First-principles data

- LaPd₂ (#227), using the YbPd₂ cell parameters: TPSS density of states within about 0.2 eV of the Fermi energy 0.523 states/eV per atom